DFT results

MACE-MPA-0 (machine-learned potential) predicts that the (112̄0) MoN₂Nb surface [P6₃/mmc, no. 194] (4.3 Å film) has a surface formation energy of 2.2 J m-2.